| compound | system | theory | result |
|---|---|---|---|
| transition state 3 for the F⁻-mediated scission of the Si–N bond in SiF₃–N(CH₃)SiH₃ (model cluster for SiCN) in water | 3 further explicit waters, etchant at 1 mol/L, associative path; at this point: 2 H transfers | ωB97M-V/SMD//B3LYP-D4 | Si-N Wiberg bond order (bond to the leaving group) 0.51; intrinsic atomic orbital charge on the central Si 1.94 e; intrinsic atomic orbital charge on the leaving N -0.91 e |
| the first transition state in the aqueous cleavage of the Si-N bond of Si(OH)3-N(CH3)SiH3 (a cluster model of SiCN) by water (helped by H3PO4) | 3 further explicit waters, etchant at 1 mol/L, associative path; at this point: Si-O forms | ωB97M-V/SMD//B3LYP-D4 | Si-N Wiberg bond order (bond to the leaving group) 0.51; intrinsic atomic orbital charge on the central Si 1.85 e; intrinsic atomic orbital charge on the leaving N -0.80 e; Si-O Wiberg bond order (forming bond) 0.21 |
| TS3 for water cleavage of the Si–N bond in SiF₃–N(SiH₃)₂, a silicon nitride cluster model, in aqueous solution | 4 further explicit waters, in pure water, associative path; at this point: H transfer | ωB97M-V/SMD//B3LYP-D4 | Si-N Wiberg bond order (bond to the leaving group) 0.58; intrinsic atomic orbital charge on the central Si 1.96 e; intrinsic atomic orbital charge on the leaving N -1.22 e |
| the first intermediate in the aqueous cleavage of the Si-N bond of Si(OH)2F-NHSiH3 (a cluster model of silicon nitride) by H2PO4⁻ | 3 further explicit waters, etchant at 1 mol/L, associative path; at this point: adduct | ωB97M-V/SMD//B3LYP-D4 | Si-N Wiberg bond order (bond to the leaving group) 0.76; intrinsic atomic orbital charge on the central Si 1.87 e; intrinsic atomic orbital charge on the leaving N -1.19 e |
| first transition state in the aqueous cleavage of the Si-N bond of Si(NHSiH3)(NH2)2-NH2 (a cluster model of silicon nitride) by two HF | 3 further explicit waters, etchant at 1 mol/L, its parts already together, associative path; at this point: Si-F forms | ωB97M-V/SMD//B3LYP-D4 | Si-N Wiberg bond order (bond to the leaving group) 0.52; intrinsic atomic orbital charge on the central Si 1.75 e; intrinsic atomic orbital charge on the leaving N -0.78 e; Si-F Wiberg bond order (forming bond) 0.13 |
| INT3 of H₂F₃⁻ attack on the Si-N bond of the Si(CH₃)(NH₂)₂-NHSiH₃ cluster model of SiCN in aqueous solution | 3 further explicit waters, etchant at 1 mol/L, associative path; at this point: adduct | ωB97M-V/SMD//B3LYP-D4 | Si-N Wiberg bond order (bond to the leaving group) 0.60; intrinsic atomic orbital charge on the central Si 1.72 e; intrinsic atomic orbital charge on the leaving N -1.17 e |
| intermediate in the aqueous cleavage of the Si-N bond of Si(NHSiH3)2(OH)-NHSiH3 (a cluster model of silicon nitride) by water (helped by acetic acid) | 3 further explicit waters, etchant at 1 mol/L, associative path; at this point: adduct | ωB97M-V/SMD//B3LYP-D4 | Si-N Wiberg bond order (bond to the leaving group) 0.39; intrinsic atomic orbital charge on the central Si 1.75 e; intrinsic atomic orbital charge on the leaving N -0.94 e |
| fourth intermediate in the aqueous cleavage of the Si-N bond of SiF3-NHSiH3 (a cluster model of silicon nitride) by water | 2 further explicit waters, in pure water, associative path; at this point: adduct | ωB97M-V/SMD//B3LYP-D4 | Si-N Wiberg bond order (bond to the leaving group) 0.43; intrinsic atomic orbital charge on the central Si 2.01 e; intrinsic atomic orbital charge on the leaving N -0.94 e; Si-O Wiberg bond order (new bond) 0.77 |
| third intermediate in the aqueous cleavage of the Si-N bond of SiF3-N(SiH3)2 (a cluster model of silicon nitride) by H2O2 (keeping its O-O bond) | 3 further explicit waters, etchant at 1 mol/L, associative path; at this point: adduct | ωB97M-V/SMD//B3LYP-D4 | Si-N Wiberg bond order (bond to the leaving group) 0.43; intrinsic atomic orbital charge on the central Si 1.99 e; intrinsic atomic orbital charge on the leaving N -1.11 e; Si-O Wiberg bond order (new bond) 0.75 |
| the third transition state in the aqueous cleavage of the Si-N bond of Si(NH2)2(OH)-NH2 (a cluster model of silicon nitride) by HO2⁻ (keeping its O-O bond) | 3 further explicit waters, etchant at 1 mol/L, associative path; at this point: H transfer | ωB97M-V/SMD//B3LYP-D4 | Si-N Wiberg bond order (bond to the leaving group) 0.37; intrinsic atomic orbital charge on the central Si 1.74 e; intrinsic atomic orbital charge on the leaving N -0.77 e |
| fifth transition state in the aqueous cleavage of the Si-N bond of SiF3-NHSi(NH2)3 (a cluster model of silicon nitride) by HF with H3O⁺ | 3 further explicit waters, etchant at 1 mol/L, its parts already together, associative path; at this point: Si-N breaks | ωB97M-V/SMD//B3LYP-D4 | Si-N Wiberg bond order (bond to the leaving group) 0.16; intrinsic atomic orbital charge on the central Si 2.00 e; intrinsic atomic orbital charge on the leaving N -0.99 e |
| TS2 of water-mediated Si-N bond cleavage in the Si(NH₂)₃-NH₂ cluster (silicon nitride model) in aqueous solution | 6 further explicit waters, in pure water, associative path; at this point: Si-N breaks | ωB97M-V/SMD//B3LYP-D4 | Si-N Wiberg bond order (bond to the leaving group) 0.16; intrinsic atomic orbital charge on the central Si 1.77 e; intrinsic atomic orbital charge on the leaving N -0.84 e |
| second intermediate in the aqueous cleavage of the Si-N bond of SiF2-NH in the ring SiF2NH(SiH2NH) (a cluster model of silicon nitride) by HF2⁻ | 3 further explicit waters, etchant at 1 mol/L, associative path; at this point: adduct | ωB97M-V/SMD//B3LYP-D4 | Si-N Wiberg bond order (bond to the leaving group) 0.79; intrinsic atomic orbital charge on the central Si 1.96 e; intrinsic atomic orbital charge on the leaving N -1.19 e |
| TS3 (aq.) of F⁻ etching of the Si-N bond in cluster SiF₃-NHSi(OH)₃ modelling Si3N4 | 3 further explicit waters, etchant at 1 mol/L, associative path; at this point: 2 H transfers | ωB97M-V/SMD//B3LYP-D4 | Si-N Wiberg bond order (bond to the leaving group) 0.52; intrinsic atomic orbital charge on the central Si 1.96 e; intrinsic atomic orbital charge on the leaving N -1.09 e |
| the second intermediate in the aqueous cleavage of the Si-N bond of Si(NHSiH3)(NH2)2-NH2 (a cluster model of silicon nitride) by water (helped by H3PO4) | 3 further explicit waters, etchant at 1 mol/L, associative path; at this point: adduct | ωB97M-V/SMD//B3LYP-D4 | Si-N Wiberg bond order (bond to the leaving group) 0.75; intrinsic atomic orbital charge on the leaving N -1.01 e |
| the third transition state in the aqueous cleavage of the Si-N bond of Si(OSiH3)(NH2)2-NHSiH3 (a cluster model of silicon oxynitride) by H2F3⁻ | 3 further explicit waters, etchant at 1 mol/L, associative path; at this point: Si-F forms | ωB97M-V/SMD//B3LYP-D4 | Si-N Wiberg bond order (bond to the leaving group) 0.78; intrinsic atomic orbital charge on the central Si 1.81 e; intrinsic atomic orbital charge on the leaving N -1.16 e; Si-F Wiberg bond order (forming bond) 0.10 |
| transition state 2 of the aqueous-phase SiF₃-N(CH₃)₂ + H₃PO₄ reaction (Si–N scission, cluster model of SiCN) | 3 further explicit waters, etchant at 1 mol/L, associative path; at this point: Si-O forms | ωB97M-V/SMD//B3LYP-D4 | Si-N Wiberg bond order (bond to the leaving group) 0.45; intrinsic atomic orbital charge on the central Si 2.00 e; intrinsic atomic orbital charge on the leaving N -0.48 e; Si-O Wiberg bond order (forming bond) 0.06 |
| the second transition state in the aqueous cleavage of the Si-N bond of Si(CH3)(NH2)2-NHSiH3 (a cluster model of SiCN) by HF with H3PO4 | 3 further explicit waters, etchant at 1 mol/L, its parts already together, associative path; at this point: H transfer | ωB97M-V/SMD//B3LYP-D4 | Si-N Wiberg bond order (bond to the leaving group) 0.68; intrinsic atomic orbital charge on the central Si 1.73 e; intrinsic atomic orbital charge on the leaving N -1.04 e |
| the first transition state in the aqueous cleavage of the Si-N bond of Si(NH2)F2-NHSiH3 (a cluster model of silicon nitride) by water (helped by NH3) | 3 further explicit waters, etchant at 1 mol/L, associative path; at this point: Si-O forms and H transfer | ωB97M-V/SMD//B3LYP-D4 | Si-N Wiberg bond order (bond to the leaving group) 0.81; intrinsic atomic orbital charge on the central Si 1.94 e; intrinsic atomic orbital charge on the leaving N -1.20 e; Si-O Wiberg bond order (forming bond) 0.08 |